Computed values

formula, symmetry, theory, remark, average Fermi velocity [10⁵ m/s]
ScPt2In, "P4/mmm, no. 123", r2SCAN, doubtful, 6.057